| formula | symmetry | method | result | measured |
|---|---|---|---|---|
| Li3Ga2 | R-3m | r2SCAN+rVV10 | mass per unit volume 3.61 g cm⁻³; ΔE vs. competing phases -5 meV atom⁻¹; E_coh 2.53 eV atom⁻¹; total DOS at the Fermi energy 0.18 per eV per atom | - |
| BaTl₂Te₄ | I422 | r2SCAN+rVV10 | mass per unit volume 6.66 g cm⁻³; ΔE vs. competing phases 78 meV atom⁻¹; E_coh 3.12 eV atom⁻¹ | - |
| MgBaAsH | P3m1 | r2SCAN | mass per unit volume 4.38 g cm⁻³; ΔE vs. competing phases -36 meV atom⁻¹; E_coh 3.23 eV atom⁻¹ | - |
| SnSrS₂ | Fd3̄m | r2SCAN | mass per unit volume 4.24 g cm⁻³; ΔE vs. competing phases 102 meV atom⁻¹; E_coh 4.12 eV atom⁻¹ | - |
| Rb₃TeO₄F | P4̄3m | r2SCAN | mass per unit volume 3.78 g cm⁻³; ΔE vs. competing phases 18 meV atom⁻¹; E_coh 3.66 eV atom⁻¹ | - |
| ScAlSi | Cmcm | r2SCAN | mass per unit volume 3.22 g cm⁻³; ΔE vs. competing phases 11 meV atom⁻¹; E_coh 4.71 eV atom⁻¹; total DOS at the Fermi energy 0.30 per eV per atom | - |
| SbOCl | Pnma | r2SCAN+D4 | mass per unit volume 4.10 g cm⁻³ | SbOCl (P21/c): density = 4.31 g/cm³ |
| ordered Mg₀.₅Zn₀.₅Al | Cmcm | PBEsol | mass per unit volume 3.42 g cm⁻³; total DOS at the Fermi energy 0.35 per eV per atom | - |